First-principles data

ordered GeSe0.75S0.25 (space group R3m)
functional: DFT (LDA)
remark: doubtful: it includes the strain energy of another functional's geometry
excess enthalpy over a mechanical mixture of R3m GeS and R3m GeSe: 4.090 meV per atom